First-principles data

LDA run on MgAu5Al2 [Cmmm] (remark: doubtful: it includes the strain energy of another functional's geometry) finished: energy of mixing from Mg3Al and Au3Al in the I4/mmm structure = -163.2 meV/atom